- HfZrTiTe6 (hafnium zirconium titanium telluride) [P3m1], neutral vacancy on the hafnium sublattice, simulation box of 36 atoms: r²SCAN+D3(BJ) electronic density of states near the Fermi level (within about 0.4 eV) 0.443 states/eV per atom
- Ni5Al2Ge [C2/m], Zn substituting for Al, 1 in 8: HISS electronic density of states near the Fermi level (within about 0.4 eV) 0.318 states/eV per atom
- Zr2Ti2NbN5 (zirconium titanium niobium nitride) [R3m], neutral zirconium antisite on the niobium site, simulation box of 40 atoms: HSE06 (remark: doubtful: the cells may differ in a second way, such as a distortion that only some of them made, so their differences needn't come from the stated change) electronic density of states near the Fermi level (within about 0.4 eV) 0.304 states/eV per atom
- TaW2MoAs6 (tantalum tungsten molybdenum arsenide) [Cm], neutral tungsten antisite on the arsenic site (next to 1 Mo and 3 W), simulation box of 30 atoms: HSE06 electronic density of states near the Fermi level (within about 0.4 eV) 0.303 states/eV per atom
- La2Pt4Zn3Al intermetallic [P-4m2]: r²SCAN-L electronic density of states near the Fermi level (within about 0.4 eV) 0.596 states/eV per atom
- RuRhCoAl intermetallic [P3m1], neutral aluminum antisite on the ruthenium site, simulation box of 36 atoms: r2SCAN electronic density of states near the Fermi level (within about 0.4 eV) 0.648 states/eV per atom, electron spin polarization in an energy window around E_F -21.31 %, maximum spin magnetic moment on a single atom 2.128 Bohr magnetons
- Ba2In3Ga4Sn [C222]: PBEsol electronic density of states near the Fermi level (within about 0.4 eV) 0.317 states/eV per atom
- Y2ZnAl3 intermetallic [Fmmm], neutral vacancy on the zinc sublattice, simulation box of 36 atoms: HSE06 electronic density of states near the Fermi level (within about 0.4 eV) 0.416 states/eV per atom
- AgBiSb2Te4 [I4/mmm]: PBEsol electronic density of states near the Fermi level (within about 0.4 eV) 0.482 states/eV per atom, highest zone-center phonon frequency of the computed cell 114.2 cm^-1
- Ti5RhPd4 intermetallic [P4/mmm], tungsten on the titanium site (site 3 of 3), substituted fraction x = 1/20: PBEsol electronic density of states near the Fermi level (within about 0.4 eV) 1.107 states/eV per atom
- In4HgTe3 (indium mercury telluride) [P2/c], arsenic on the tellurium site (site 2 of 3), substituted fraction x = 1/12: vdW-DF2 electronic density of states near the Fermi level (within about 0.4 eV) 0.376 states/eV per atom
- Lu2SeS [P4/mmm]: LDA electronic density of states near the Fermi level (within about 0.4 eV) 0.424 states/eV per atom
- La2Co5B4 [Fmmm], Ru substituting for Co (site 1 of 3), 1 in 15: r2SCAN electronic density of states near the Fermi level (within about 0.4 eV) 0.365 states/eV per atom
- CaNb3O6 (calcium niobium oxide) [Immm], selenium on the oxygen site (site 3 of 3), substituted fraction x = 1/24: r2SCAN electronic density of states near the Fermi level (within about 0.4 eV) 0.284 states/eV per atom
- NpS [Pm-3m], neutral S vacancy, 32-atom cell: r2SCAN electronic density of states near the Fermi level (within about 0.4 eV) 1.009 states/eV per atom, electron spin polarization in an energy window around E_F 76.22 %, total magnetization of the cell 75.71 Bohr magnetons, maximum spin magnetic moment on a single atom 4.400 Bohr magnetons
- Zr2Br3Cl3 [P-62m], sulfur on the chlorine site, substituted fraction x = 1/9: rVV10 electronic density of states near the Fermi level (within about 0.4 eV) 0.225 states/eV per atom
- Ba7Al4Ge9 (barium aluminum germanide) [Fmm2], tin on the aluminum site (4-fold site), substituted fraction x = 1/8: PBEsol electronic density of states near the Fermi level (within about 0.4 eV) 0.342 states/eV per atom
- Pd5Au2Cu intermetallic [I4/mmm], silver on the palladium site (next to 4 Au and 8 Pd), substituted fraction x = 1/20: r²SCAN+SOC electronic density of states near the Fermi level (within about 0.4 eV) 0.900 states/eV per atom
- Zr4RuN2 (zirconium ruthenium nitride) [Cmcm], hafnium on the zirconium site (next to 2 N and 2 Ru), substituted fraction x = 1/16: r2SCAN electronic density of states near the Fermi level (within about 0.4 eV) 0.449 states/eV per atom
- W2Mo5 [I4/mmm], neutral W vacancy, 35-atom cell: vdW-DF2 electronic density of states near the Fermi level (within about 0.4 eV) 0.618 states/eV per atom
- V3Mn2Fe intermetallic [P4/mmm]: PBEsol electronic density of states near the Fermi level (within about 0.4 eV) 0.903 states/eV per atom, electron spin polarization in an energy window around E_F 17.78 %, maximum spin magnetic moment on a single atom 0.557 Bohr magnetons
- YAg7Al5 intermetallic [C2], neutral silver antisite on the aluminum site (site 1 of 3), simulation box of 26 atoms: AM05 electronic density of states near the Fermi level (within about 0.4 eV) 0.319 states/eV per atom
- Ti3Mo4RuN8 [Cm]: AM05 electronic density of states near the Fermi level (within about 0.4 eV) 0.367 states/eV per atom
- AuAgIn4 [P4/mmm], Cd substituting for Ag, 1 in 4: PBEsol (remark: doubtful) electronic density of states near the Fermi level (within about 0.4 eV) 0.337 states/eV per atom
- Pt2In3 [P-3m1], Sn substituting for In (11-fold site), 1 in 18: mBEEF electronic density of states near the Fermi level (within about 0.4 eV) 0.241 states/eV per atom
- NbWSi3C5 [P3m1], neutral carbon antisite on the silicon site (site 2 of 3), simulation box of 40 atoms: r2SCAN electronic density of states near the Fermi level (within about 0.4 eV) 0.291 states/eV per atom
- Au3Ag7In2 intermetallic [P2/m], cadmium on the indium site, substituted fraction x = 1/4: HSE06 electronic density of states near the Fermi level (within about 0.4 eV) 0.275 states/eV per atom
- Y4FeGe8 (yttrium iron germanide) [Pmm2], silicon on the germanium site (site 1 of 8), substituted fraction x = 1/16: PBEsol electronic density of states near the Fermi level (within about 0.4 eV) 0.560 states/eV per atom, electron spin polarization in an energy window around E_F -8.75 %, total magnetization of the cell 1.59 Bohr magnetons, maximum spin magnetic moment on a single atom 0.686 Bohr magnetons
- Fe5Sn [P2/m]: PBEsol electronic density of states near the Fermi level (within about 0.4 eV) 0.922 states/eV per atom, electron spin polarization in an energy window around E_F -26.72 %, maximum spin magnetic moment on a single atom 2.461 Bohr magnetons
- Rb2MoBr5I [I4mm], neutral I-on-Br antisite (5-fold site), 36-atom cell: HSE06 electronic density of states near the Fermi level (within about 0.4 eV) 0.018 states/eV per atom, total magnetization of the cell 8 Bohr magnetons, maximum spin magnetic moment on a single atom 1.647 Bohr magnetons
- SrAu4Sb [F-43m], neutral B interstitial, 24-atom cell: HSE06 electronic density of states near the Fermi level (within about 0.4 eV) 0.238 states/eV per atom
- Sc5SiSe4 [I4/m]: HSE06 electronic density of states near the Fermi level (within about 0.4 eV) 0.375 states/eV per atom